DFT results

monoclinic Cd3PI3 (Pm)
functional: HSE06 hybrid DFT
calculated smallest direct band-gap energy Eg,dir: 2.31 eV